r2SCAN gives rhombohedral Rb3BiS4 (space group R3c, rhombohedral) a net spin moment of 0.00 μB per atom.